First-principles data

| crystal | symmetry | system | functional | remark | result |
|---|---|---|---|---|---|
| Bi₂Pd | Pa3̄, cubic | - | HSE12 | - | density of states within about 0.4 eV of the Fermi level 0.352 states/eV per atom |
| BaRuIn₃ | Pm3̄m, cubic | Vac_In×, 40-atom simulation cell | DFT (PBEsol) | - | density of states within about 0.4 eV of the Fermi level 0.580 states/eV per atom |
| Pd₅BiSe | P4/mmm, tetragonal | Pd_Bi×, 28-atom simulation cell | TM | doubtful: the average over energy may be far from the value at the Fermi level itself, and can even change the other way | density of states within about 0.4 eV of the Fermi level 0.685 states/eV per atom |
| KLaTa₂O₆ | Fm3̄m, cubic | - | DFT (PBEsol) | - | density of states within about 0.4 eV of the Fermi level 0.258 states/eV per atom; shear modulus (Hill average) 82.98 GPa; Young's modulus (Hill average) 220.0 GPa; elastic constant C11 421.4 GPa; elastic constant C12 104.3 GPa; elastic constant C44 52.13 GPa |
| Y2Ni4GeAs3 | P-4m2 | - | HSE06 hybrid DFT | - | density of states within about 0.4 eV of the Fermi level 0.351 states/eV per atom |
| Ge₅Si₂C₉ | Pm, monoclinic | Li_Si (next to 1 C), 12.5% Li doping | r2SCAN meta-GGA | - | density of states within about 0.4 eV of the Fermi level 0.144 states/eV per atom |
| Ti2C | Fd-3m | - | r2SCAN meta-GGA | - | density of states within about 0.4 eV of the Fermi level 0.494 states/eV per atom |
| Ca₃CuN₂S | P4/mmm, tetragonal | - | r2SCAN meta-GGA | - | density of states within about 0.4 eV of the Fermi level 0.296 states/eV per atom; spin polarisation near the Fermi level -73.03 %; largest spin moment on one atom 0.314 μB |
| Mg₂ScPd₃ | P4/mmm, tetragonal | - | r²SCAN+D3(BJ) | - | density of states within about 0.4 eV of the Fermi level 0.401 states/eV per atom |
| LaCu3Ga4 | P4/mmm | - | HSE06 hybrid DFT | - | density of states within about 0.4 eV of the Fermi level 0.384 states/eV per atom |
| Mo₄AlGeC₂ | Amm2, orthorhombic | - | r²SCAN+rVV10 | - | density of states within about 0.4 eV of the Fermi level 0.567 states/eV per atom |
| RhPt5Zn6 | P2/m | neutral Zn vacancy (next to 7 Pt, 1 Rh and 4 Zn), 24-atom cell | TM | - | density of states within about 0.4 eV of the Fermi level 0.333 states/eV per atom |
| τ-MnAl | P4/mmm, tetragonal | Bi_Mn, 1 of 16 replaced | TM | - | density of states within about 0.4 eV of the Fermi level 0.551 states/eV per atom; spin polarisation near the Fermi level -31.17 %; net spin moment of the cell 37.26 μB; largest spin moment on one atom 2.750 μB |
| Pd₂AuSe₃ | P3̄m1, trigonal | - | r²SCAN+SOC | - | density of states within about 0.4 eV of the Fermi level 0.335 states/eV per atom |
| SrPtSi | P4/nmm, tetragonal | - | DFT-LDA | - | density of states within about 0.4 eV of the Fermi level 0.602 states/eV per atom |
| TiCo₆P₄ | P6̄m2, hexagonal | Cl_P (6-fold site), 1 of 12 replaced | vdW-DF-cx | - | density of states within about 0.4 eV of the Fermi level 0.855 states/eV per atom |
| Ca2Pt3PdZn4 | C222 | Cu substituting for Zn (site 2 of 3), 1 in 12 | N12 | - | density of states within about 0.4 eV of the Fermi level 0.291 states/eV per atom |
| CaLa₆Te₈ | I4/mmm, tetragonal | Vac_Te× (5-fold site), 30-atom simulation cell | r2SCAN meta-GGA | - | density of states within about 0.4 eV of the Fermi level 0.527 states/eV per atom |
| B1 InP | - | Pd_In, 1 of 16 replaced | DFT (PBEsol) | - | density of states within about 0.4 eV of the Fermi level 0.456 states/eV per atom |
| In2SnGeGa2Te6 | Amm2 | - | r²SCAN+SOC | - | density of states within about 0.4 eV of the Fermi level 0.388 states/eV per atom; energy of mixing from InGeGaTe3 and InSnGaTe3 in the I4mm structure 5.120 meV/atom |
| ordered ZrNbTa₂Si₁.₅Ge₀.₅ | I4mm, tetragonal | - | r2SCAN meta-GGA | - | density of states within about 0.4 eV of the Fermi level 0.404 states/eV per atom; energy of mixing from ZrNbTa2Ge2 and ZrNbTa2Si2 in the P4mm structure -4.176 meV/atom |
| Y₃Zr₂N₄ | P3̄m1, trigonal | - | HSE06 hybrid DFT | - | density of states within about 0.4 eV of the Fermi level 0.312 states/eV per atom |
| AgSeO3 | - | neutral O vacancy (3-fold site) in a sheet, 20-atom cell | HISS | - | density of states within about 0.4 eV of the Fermi level 0.247 states/eV per atom |
| Sr₂AuZn₅ | P2₁/m, monoclinic | Li_Au, 1 of 4 replaced | r2SCAN meta-GGA | - | density of states within about 0.4 eV of the Fermi level 0.502 states/eV per atom |